CdHgZnTe3 (P3m1) | PBE | volume: 34.7 Å³ per atom